Computed values

Crystal & Functional & Remark & Result \\
\hline
single Zr adatom at a type-A step edge (square microfacet) of Ir(111) & transition-state theory on PBEsol with r2SCAN+rVV10's prefactor & the same calculation in r2SCAN+rVV10 missed its lab check on barriers & rate per path of hopping along the step's foot (25 °C) 160 s⁻¹; rate per path of hopping along the step's foot (100 °C) 19000 s⁻¹; rate per path of hopping along the step's foot (250 °C) 4.4e+06 s⁻¹; rate per path of hopping along the step's foot (400 °C) 9e+07 s⁻¹ \\
single Sb adatom at a type-A step edge (square microfacet) of Ru(0001) & transition-state theory on PBEsol & the same calculation in r2SCAN+rVV10 missed its lab check on barriers & rate per path of hopping along the step's foot (25 °C) 200 s⁻¹; rate per path of hopping along the step's foot (100 °C) 23000 s⁻¹; rate per path of hopping along the step's foot (250 °C) 5e+06 s⁻¹; rate per path of hopping along the step's foot (400 °C) 9.9e+07 s⁻¹ \\
a single Ni adatom at a B step (with a triangular microfacet) of Mg(0001) & transition-state theory on PBEsol with r2SCAN+rVV10's prefactor & the same calculation in r2SCAN+rVV10 missed its lab check on barriers; the adatom is metastable, as it's lower once it enters or rearranges the surface & rate per path of hopping along the step's foot (25 °C) 1.2e+07 s⁻¹; rate per path of hopping along the step's foot (100 °C) 1.4e+08 s⁻¹; rate per path of hopping along the step's foot (250 °C) 2.4e+09 s⁻¹; rate per path of hopping along the step's foot (400 °C) 1.1e+10 s⁻¹ \\
a single Pd adatom at a B step (with a triangular microfacet) of Rh(111) & transition-state theory on PBEsol & the same calculation in r2SCAN+rVV10 missed its lab check on barriers & rate per path of hopping along the step's foot (25 °C) 51 s⁻¹; rate per path of hopping along the step's foot (100 °C) 6800 s⁻¹; rate per path of hopping along the step's foot (250 °C) 1.8e+06 s⁻¹; rate per path of hopping along the step's foot (400 °C) 3.9e+07 s⁻¹ \\
single Rh adatom at a type-A step edge (square microfacet) of Re(0001) & transition-state theory on r2SCAN+rVV10 & this method missed its lab check on barriers & rate per path of hopping along the step's foot (25 °C) 1.8e-07 s⁻¹; rate per path of hopping along the step's foot (100 °C) 0.0014 s⁻¹; rate per path of hopping along the step's foot (250 °C) 40 s⁻¹; rate per path of hopping along the step's foot (400 °C) 12000 s⁻¹ \\
isolated Mg adatom at a close-packed step edge of Nb(110) & transition-state theory on RPBE with PBEsol's prefactor & the same calculation in r2SCAN+rVV10 missed its lab check on barriers; the slab's magnetism may be an artefact; only a scale, as the barrier is under 3 kT & rate per path of hopping along the step's foot (250 °C) 1.3e+11 s⁻¹; rate per path of hopping along the step's foot (400 °C) 2.5e+11 s⁻¹ \\
a single Bi adatom at a close-packed step of Au(100) & transition-state theory on RPBE with r2SCAN+rVV10's prefactor & the same calculation in r2SCAN+rVV10 missed its lab check on barriers & rate per path of hopping along the step's foot (25 °C) 4.1e+06 s⁻¹; rate per path of hopping along the step's foot (100 °C) 5.7e+07 s⁻¹; rate per path of hopping along the step's foot (250 °C) 1.1e+09 s⁻¹; rate per path of hopping along the step's foot (400 °C) 5.9e+09 s⁻¹ \\
isolated W adatom at a close-packed step edge of Ta(110) & transition-state theory on r2SCAN+rVV10 with PBEsol's prefactor & this method missed its lab check on barriers; the slab's magnetism may be an artefact & rate per path of hopping along the step's foot (25 °C) 3.3 s⁻¹; rate per path of hopping along the step's foot (100 °C) 750 s⁻¹; rate per path of hopping along the step's foot (250 °C) 360000 s⁻¹; rate per path of hopping along the step's foot (400 °C) 1.1e+07 s⁻¹ \\
single rhodium adatom at the B-type step edge, with its triangular microfacet, on platinum (111) & transition-state theory on RPBE with PBEsol's prefactor & the same calculation in r2SCAN+rVV10 missed its lab check on barriers; functionals disagree on its spin & rate per path of hopping along the step's foot (25 °C) 150000 s⁻¹; rate per path of hopping along the step's foot (100 °C) 3.9e+06 s⁻¹; rate per path of hopping along the step's foot (250 °C) 1.6e+08 s⁻¹; rate per path of hopping along the step's foot (400 °C) 1.3e+09 s⁻¹ \\
a single Al adatom at a B step (with a triangular microfacet), with Cu in every second site of its edge, of Al(111) & transition-state theory on r2SCAN+rVV10 & this method missed its lab check on barriers; the added element's arrangement is assumed & rate per path of hopping along the step's foot (25 °C) 62000 s⁻¹; rate per path of hopping along the step's foot (100 °C) 2.3e+06 s⁻¹; rate per path of hopping along the step's foot (250 °C) 1.4e+08 s⁻¹; rate per path of hopping along the step's foot (400 °C) 1.3e+09 s⁻¹ \\
single bismuth adatom at the B-type step edge, with its triangular microfacet, on zinc (0001) & transition-state theory on PBEsol with r2SCAN+rVV10's prefactor & the same calculation in r2SCAN+rVV10 missed its lab check on barriers; the adatom is metastable, as it's lower once it enters or rearranges the surface & rate per path of hopping along the step's foot (25 °C) 4.4e+06 s⁻¹; rate per path of hopping along the step's foot (100 °C) 5.6e+07 s⁻¹; rate per path of hopping along the step's foot (250 °C) 1e+09 s⁻¹; rate per path of hopping along the step's foot (400 °C) 5e+09 s⁻¹ \\
single Au adatom at a type-A step edge (square microfacet) of Zr(0001) & transition-state theory on PBEsol & the same calculation in r2SCAN+rVV10 missed its lab check on barriers & rate per path of hopping along the step's foot (25 °C) 290000 s⁻¹; rate per path of hopping along the step's foot (100 °C) 6.7e+06 s⁻¹; rate per path of hopping along the step's foot (250 °C) 2.4e+08 s⁻¹; rate per path of hopping along the step's foot (400 °C) 1.7e+09 s⁻¹ \\